Computed values

rhenium at the Σ11 (113)[1-10] symmetric tilt boundary of body-centered cubic Mo, solute at the most compressed Mo site of the GB, 1 atom per 0.99 nm² by r2SCAN (remark: this method missed its lab check) -> segregation energy relative to a substitutional site in bulk Mo (negative = favorable segregation) -0.47 eV